Cd$_3$PuO$_6$ (cadmium plutonium oxide) (R$\bar{3}$, rhombohedral) by r2SCAN meta-GGA -> ΔE$_f$ -1.81 eV/atom